methyl-terminated amorphous SiO2 with residual OH (2.8 Si-CH3 and 1.4 OH per nm²), a model of SiOCH, bis(acetylacetonato)dicarbonylruthenium adsorbed on a full inhibitor layer of (dimethylamino)trimethylsilane (bound by SiMe3(NMe2) + H* → SiC3H9* + C2H7N; 0.7 per nm²), 1.45 nm² cell, gas at 10 Pa by transition-state theory on optB88-vdW//r²SCAN+rVV10 (remark: not checked against measurements; one patch of a glass that a learned potential made; the slab may have a lower form; with estimated vibrations) → log10 of the equilibrium fractional coverage by the intact molecule, ignoring reactions (250 °C) -3.2
wurtzite Al0.83Sc0.17N with In on 8.33% of the cation sites, stress-free, one quasi-random Al36Sc8In4N48 cell, uniform polarization reversal through the layered hexagonal structure by r²SCAN+rVV10 (remark: not checked against measurements) → switching barrier 183.8 meV per formula unit, energy of the reversed state relative to the start, with the dopants left in place 2.8 meV per formula unit, spontaneous polarization (half the charge switched along c) 122.2 μC/cm²
NH adsorbed at the bare (101) facet of anatase-phase TiO2, coverage 0.86 per nm², intact by r²SCAN+rVV10 (remark: a bond of the surface opens) → net Bader charge on the adsorbate -0.28 e, vacuum level shift on adsorption 0.07 eV, magnitude of the adsorbate's Hirshfeld spin moment 0.00 μB
NiSi2, A step (close-packed, with a square microfacet) on the (111) surface, fluorite structure, unreconstructed, terrace ending in a whole Si-Ni-Si layer, one layer high, from the vicinal (223) surface with terraces 15.4 Å wide, third lowest-energy edge termination in PBEsol at midway chemical potentials, whose least coordinated atom is Ni with 4 neighbours, with 1 fewer Si atom per period than the crystal and its terraces would have by RPBE on rescaled PBEsol geometries (remark: rough, as it depends on the slab's thickness; such dipoles came out smaller than the few measured ones) → step dipole moment per period (positive if it lowers the work function) 0.133 D
a-InGaO (In:Ga = 3:1), O atom (neighbours Ga at 1.86 Å (which has 4 O), In at 2.16 Å (5 O), In at 2.26 Å (6 O); 2.71 Å from the defect) at an O vacancy holding one H (charge -1; as H on metal; the missing O was bonded to 2 In and 2 Ga; nearest metals Ga at 2.0 Å, In at 2.2 Å, In at 2.4 Å, Ga at 2.5 Å and Ga at 3.3 Å) by r²SCAN ΔSCF (remark: not checked against measurements; a learned potential made the glass; it may ionize in a larger cell; metals trap two of the electrons, and in HSE06 such forms are almost never as stable as charge +1; includes a lasting rearrangement of the glass; without the cell's charged background, about 0.2 eV higher per unit of positive charge) → core-level O 1s binding-energy shift (relative to its element's mean in the defect-free film) 0.47 eV
polar orthorhombic (space group No. 29) ZrO2 with Si on 3.12% of cation sites and uncompensated V_O on 1.56% of the O sublattice, stress-free, one quasi-random Zr31SiO63 cell, uniform polarization reversal through the tetragonal structure by PBEsol (remark: the same calculation in r2SCAN+rVV10 missed its lab check; real films switch at far lower fields) → intrinsic coercive field from the path's steepest slope (forward) 9.0 MV/cm, intrinsic coercive field from the path's steepest slope (backward) 6.8 MV/cm
4H-silicon carbide, Au replacing Si (Au_Si), on the hexagonal site of Si, net spin 2 μB at charge +1 and 3 μB at charge 0 by r²SCAN + one-dimensional multiphonon theory with HSE06 coupling (remark: from an extrapolated curve; such values missed their lab check badly, and real capture can be far faster) → direct multiphonon capture cross-section at 300 K (hole capture at charge 0) 3.9e-15 cm²
tetragonal HfO2 (P42/nmc) with Ce on 6.25% of cation sites in a layer-by-layer filling of adjacent cation planes normal to the polar phase's b axis, stress-free, Hf30Ce2O64 cell by HSE06 on r²SCAN+rVV10 geometries (remark: not checked against measurements) → highest filled level relative to the polar Pca21 phase's (aligned at the anions) -0.16 eV, lowest empty level relative to the polar Pca21 phase's (aligned at the anions) 0.08 eV